Simulation summary

Task: estimate the DFT (PBEsol) result for SrFeCoSi2 (I-4m2).
Answer: c33 93.15 GPa, c44 79.73 GPa, Hill-averaged Poisson ratio 0.181, polycrystalline longitudinal elastic wave velocity v_l 5.801 km s⁻¹, polycrystalline transverse sound velocity 3.619 km s⁻¹ and Debye temperature Θ_D from the average sound velocity 470.5 K

Task: estimate the PBE0-1/3 result for HgZn4STe4 (I-4).
Answer: c33 73.90 GPa, c44 32.88 GPa, Hill-averaged Poisson ratio 0.297, polycrystalline longitudinal elastic wave velocity v_l 3.767 km s⁻¹, polycrystalline transverse sound velocity 2.023 km s⁻¹ and Debye temperature Θ_D from the average sound velocity 222.1 K

Q: What does DFT (PBEsol) give for V3N2 (R-3c, no. 167)?
A: The c33 is 464.0 GPa, the c44 is 145.5 GPa, the Hill-averaged Poisson ratio is 0.296, the polycrystalline longitudinal elastic wave velocity v_l is 8.876 km s⁻¹, the polycrystalline transverse sound velocity is 4.778 km s⁻¹ and the Debye temperature Θ_D from the average sound velocity is 748.5 K.

Task: estimate the DFT (PBEsol) result for AlPd2Mg6 (P-3m1, no. 164).
Answer: c33 135.2 GPa, c44 22.24 GPa, Hill-averaged Poisson ratio 0.329, polycrystalline longitudinal elastic wave velocity v_l 4.947 km s⁻¹, polycrystalline transverse sound velocity 2.497 km s⁻¹ and Debye temperature Θ_D from the average sound velocity 318.8 K

Q: What does DFT (PBEsol) give for CdZnHf2 (P4/mmm, no. 123)?
A: The c33 is 148.3 GPa, the c44 is 78.24 GPa, the unscreened plasma energy averaged over polarisation directions is 4.789 eV, the ω_p (basal plane) is 5.195 eV, the bare c-axis plasma frequency ω_p,c is 3.850 eV and the mean ρ_0 × λ over crystal directions is 11.28 10⁻¹⁶ Ω m².

Task: estimate the HSE06 hybrid DFT result for CuHfGeSi (P4/nmm, no. 129).
Answer: c33 197.2 GPa, c44 105.9 GPa, Hill-averaged Poisson ratio 0.234, polycrystalline longitudinal elastic wave velocity v_l 5.245 km s⁻¹, polycrystalline transverse sound velocity 3.091 km s⁻¹ and Debye temperature Θ_D from the average sound velocity 407.1 K

Q: What does HSE06 hybrid DFT give for CrVMoTaC2 (P4mm, no. 99)?
A: The c33 is 547.4 GPa, the c44 is 158.8 GPa, the Hill-averaged Poisson ratio is 0.240, the polycrystalline longitudinal elastic wave velocity v_l is 7.386 km s⁻¹, the polycrystalline transverse sound velocity is 4.321 km s⁻¹ and the Debye temperature Θ_D from the average sound velocity is 636.5 K.

Q: What does HSE06 hybrid DFT give for SnCoMg2 (P6_3/mmc, no. 194)?
A: The c33 is 112.4 GPa, the c44 is 50.48 GPa, the Hill-averaged Poisson ratio is 0.269, the polycrystalline longitudinal elastic wave velocity v_l is 5.179 km s⁻¹, the polycrystalline transverse sound velocity is 2.912 km s⁻¹ and the Debye temperature Θ_D from the average sound velocity is 369.1 K.

Q: What does DFT (PBEsol) give for PbHgAg2Te4 (I-42m, no. 121)?
A: The c33 is 50.00 GPa, the c44 is 16.61 GPa, the Hill-averaged Poisson ratio is 0.382, the polycrystalline longitudinal elastic wave velocity v_l is 2.881 km s⁻¹, the polycrystalline transverse sound velocity is 1.258 km s⁻¹ and the Debye temperature Θ_D from the average sound velocity is 131.0 K.

Q: What does HISS+SOC give for Sn2LiNaCl6 (R3, no. 146)?
A: The c33 is 12.25 GPa, the c44 is 4.39 GPa, the Hill-averaged Poisson ratio is 0.294, the polycrystalline longitudinal elastic wave velocity v_l is 2.364 km s⁻¹, the polycrystalline transverse sound velocity is 1.277 km s⁻¹ and the Debye temperature Θ_D from the average sound velocity is 138.6 K.

Q: What does r²SCAN+SOC give for SnAgBa (P6_3/mmc, no. 194)?
A: The c33 is 44.07 GPa, the c44 is 16.56 GPa, the Hill-averaged Poisson ratio is 0.340, the polycrystalline longitudinal elastic wave velocity v_l is 3.081 km s⁻¹, the polycrystalline transverse sound velocity is 1.517 km s⁻¹ and the Debye temperature Θ_D from the average sound velocity is 158.2 K.

Q: What does DFT (PBEsol) give for SrAgZnGa2 (I-4m2)?
A: The c33 is 91.38 GPa, the c44 is 30.39 GPa, the unscreened plasma energy averaged over polarisation directions is 5.822 eV, the ω_p (basal plane) is 5.480 eV, the bare c-axis plasma frequency ω_p,c is 6.450 eV and the mean ρ_0 × λ over crystal directions is 11.74 10⁻¹⁶ Ω m².

Q: What does DFT (PBEsol) give for LiBiSSe (R3m)?
A: The c33 is 62.28 GPa, the c44 is 22.16 GPa, the Hill-averaged Poisson ratio is 0.257, the polycrystalline longitudinal elastic wave velocity v_l is 3.547 km s⁻¹, the polycrystalline transverse sound velocity is 2.030 km s⁻¹ and the Debye temperature Θ_D from the average sound velocity is 239.3 K.

Task: estimate the DFT (PBEsol) result for V2MoN (P4/nmm, no. 129).
Answer: c33 436.9 GPa, c44 70.19 GPa, Hill-averaged Poisson ratio 0.322, polycrystalline longitudinal elastic wave velocity v_l 7.344 km s⁻¹, polycrystalline transverse sound velocity 3.764 km s⁻¹ and Debye temperature Θ_D from the average sound velocity 558.1 K

Q: What does DFT (PBEsol) give for Ni3Ru3MoTi (P4mm, no. 99)?
A: The c33 is 360.7 GPa, the c44 is 161.2 GPa, the Hill-averaged Poisson ratio is 0.295, the polycrystalline longitudinal elastic wave velocity v_l is 6.445 km s⁻¹, the polycrystalline transverse sound velocity is 3.474 km s⁻¹ and the Debye temperature Θ_D from the average sound velocity is 495.3 K.

Task: estimate the DFT (PBEsol) result for K2Mg2PBi (P4mm, no. 99).
Answer: c33 38.25 GPa, c44 12.93 GPa, Hill-averaged Poisson ratio 0.224, polycrystalline longitudinal elastic wave velocity v_l 3.705 km s⁻¹, polycrystalline transverse sound velocity 2.210 km s⁻¹ and Debye temperature Θ_D from the average sound velocity 238.0 K

Task: estimate the r2SCAN meta-GGA result for Hf3CN2 (I4/mmm, no. 139).
Answer: c33 564.3 GPa, c44 180.3 GPa, Hill-averaged Poisson ratio 0.210, polycrystalline longitudinal elastic wave velocity v_l 6.340 km s⁻¹, polycrystalline transverse sound velocity 3.841 km s⁻¹ and Debye temperature Θ_D from the average sound velocity 555.0 K

Task: estimate the HSE06 hybrid DFT result for InGeSb (P6_3mc, no. 186).
Answer: c33 47.62 GPa, c44 26.75 GPa, Hill-averaged Poisson ratio 0.239, polycrystalline longitudinal elastic wave velocity v_l 3.082 km s⁻¹, polycrystalline transverse sound velocity 1.804 km s⁻¹ and Debye temperature Θ_D from the average sound velocity 199.0 K

Task: estimate the DFT (PBEsol) result for Al2MoTi3C2 (P3m1, no. 156).
Answer: c33 299.5 GPa, c44 129.9 GPa, Hill-averaged Poisson ratio 0.190, polycrystalline longitudinal elastic wave velocity v_l 8.179 km s⁻¹, polycrystalline transverse sound velocity 5.060 km s⁻¹ and Debye temperature Θ_D from the average sound velocity 699.9 K

Task: estimate the DFT (PBEsol) result for In2Cu2IrPdZr2 (P-4m2, no. 115).
Answer: c33 177.9 GPa, c44 64.21 GPa, Hill-averaged Poisson ratio 0.382, polycrystalline longitudinal elastic wave velocity v_l 4.478 km s⁻¹, polycrystalline transverse sound velocity 1.956 km s⁻¹ and Debye temperature Θ_D from the average sound velocity 257.3 K

Task: estimate the DFT (PBEsol) result for BaNbNiAs2 (I-4m2).
Answer: c33 96.85 GPa, c44 34.26 GPa, unscreened plasma energy averaged over polarisation directions 2.452 eV, ω_p (basal plane) 2.665 eV, bare c-axis plasma frequency ω_p,c 1.959 eV and mean ρ_0 × λ over crystal directions 20.75 10⁻¹⁶ Ω m²

Q: What does DFT (PBEsol) give for Mg2K2PAs (P4mm, no. 99)?
A: The c33 is 44.67 GPa, the c44 is 14.71 GPa, the Hill-averaged Poisson ratio is 0.227, the polycrystalline longitudinal elastic wave velocity v_l is 4.779 km s⁻¹, the polycrystalline transverse sound velocity is 2.840 km s⁻¹ and the Debye temperature Θ_D from the average sound velocity is 318.2 K.

Task: estimate the DFT (PBEsol) result for Ni2AlRu3 (P3m1, no. 156).
Answer: c33 450.6 GPa, c44 106.5 GPa, Hill-averaged Poisson ratio 0.286, polycrystalline longitudinal elastic wave velocity v_l 6.519 km s⁻¹, polycrystalline transverse sound velocity 3.570 km s⁻¹ and Debye temperature Θ_D from the average sound velocity 510.1 K

Q: What does DFT (PBEsol) give for Ti3NbCN3 (P4/mmm)?
A: The c33 is 662.5 GPa, the c44 is 170.5 GPa, the Hill-averaged Poisson ratio is 0.224, the polycrystalline longitudinal elastic wave velocity v_l is 9.675 km s⁻¹, the polycrystalline transverse sound velocity is 5.768 km s⁻¹ and the Debye temperature Θ_D from the average sound velocity is 889.0 K.

Q: What does DFT (PBEsol) give for IrLaSiP (P4/nmm, no. 129)?
A: The c33 is 199.4 GPa, the c44 is 43.49 GPa, the Hill-averaged Poisson ratio is 0.264, the polycrystalline longitudinal elastic wave velocity v_l is 4.988 km s⁻¹, the polycrystalline transverse sound velocity is 2.822 km s⁻¹ and the Debye temperature Θ_D from the average sound velocity is 347.8 K.

Q: What does DFT (PBEsol) give for Al4ScN5 (I-4m2, no. 119)?
A: The c33 is 260.9 GPa, the c44 is 91.46 GPa, the Hill-averaged Poisson ratio is 0.310, the polycrystalline longitudinal elastic wave velocity v_l is 9.441 km s⁻¹, the polycrystalline transverse sound velocity is 4.952 km s⁻¹ and the Debye temperature Θ_D from the average sound velocity is 737.5 K.

Q: What does DFT (PBEsol) give for SrPdAg4 (P-6m2)?
A: The c33 is 168.8 GPa, the c44 is 35.53 GPa, the unscreened plasma energy averaged over polarisation directions is 5.327 eV, the ω_p (basal plane) is 5.080 eV, the bare c-axis plasma frequency ω_p,c is 5.789 eV and the mean ρ_0 × λ over crystal directions is 15.37 10⁻¹⁶ Ω m².

Q: What does DFT (PBEsol) give for Mg2RuGa3 (R-3m)?
A: The c33 is 243.6 GPa, the c44 is 74.81 GPa, the unscreened plasma energy averaged over polarisation directions is 4.327 eV, the ω_p (basal plane) is 4.509 eV, the bare c-axis plasma frequency ω_p,c is 3.939 eV and the mean ρ_0 × λ over crystal directions is 15.90 10⁻¹⁶ Ω m².

Task: estimate the DFT (PBEsol) result for SrLi2Te2 (I4/mmm).
Answer: c33 69.59 GPa, c44 5.89 GPa, Hill-averaged Poisson ratio 0.328, polycrystalline longitudinal elastic wave velocity v_l 3.354 km s⁻¹, polycrystalline transverse sound velocity 1.696 km s⁻¹ and Debye temperature Θ_D from the average sound velocity 191.3 K

Task: estimate the DFT (PBEsol) result for In2Cu4TiSc (P4/mmm, no. 123).
Answer: c33 164.9 GPa, c44 88.41 GPa, Hill-averaged Poisson ratio 0.302, polycrystalline longitudinal elastic wave velocity v_l 5.014 km s⁻¹, polycrystalline transverse sound velocity 2.671 km s⁻¹ and Debye temperature Θ_D from the average sound velocity 358.9 K

Q: What does HSE06 hybrid DFT give for Sn2PtBaSi (I4mm, no. 107)?
A: The c33 is 135.0 GPa, the c44 is 49.94 GPa, the maximum zone-centre phonon frequency ω_max of the modelled cell is 322.9 cm^-1, the ΔE_mix vs. I4mm BaPtSn3 and I4mm BaPtSi3 is 24.48 meV atom⁻¹, the Hill-averaged Poisson ratio is 0.246 and the polycrystalline longitudinal elastic wave velocity v_l is 4.112 km s⁻¹.

Task: estimate the HSE06 hybrid DFT result for MnNb3Ta2 (R-3m, no. 166).
Answer: c33 325.3 GPa, c44 96.67 GPa, Hill-averaged Poisson ratio 0.315, polycrystalline longitudinal elastic wave velocity v_l 5.349 km s⁻¹, polycrystalline transverse sound velocity 2.781 km s⁻¹ and Debye temperature Θ_D from the average sound velocity 359.4 K